r²SCAN with HSE06 band edges predicts that a Ca monovacancy in ilmenite-type SnCaO<sub>3</sub> has a (+2/+1) charge transition level above the VBM of 0.85 eV, a (+2/+1) charge transition level below the CBM of 3.94 eV, a (-1/-2) charge transition level above the VBM of 1.86 eV and a (-1/-2) charge transition level below the CBM of 2.93 eV.

DD-RSH-CAM gives Se vacancy in BaSb2Se4 (P21/c) (site 4e at 0.23 0.16 0.57) (remark: further charges may be stable) a (+2/0) charge transition level above the VBM of 0.78 eV and a (+2/0) charge transition level below the CBM of 0.96 eV.

r2SCAN gives a substitutional P impurity at the Si site complexed with a C monovacancy in beta-SiC a (+3/+2) charge transition level above the VBM of 0.28 eV, a (+2/+1) charge transition level above the VBM of 0.78 eV and a (+1/0) charge transition level above the VBM of 1.68 eV.

HSE06 gives a substitutional Cd impurity at the Al site in w-AlN a (+1/0) charge transition level above the VBM of 0.37 eV, a (+1/0) charge transition level below the CBM of 5.23 eV, a (0/-1) charge transition level above the VBM of 1.00 eV and a (0/-1) charge transition level below the CBM of 4.60 eV.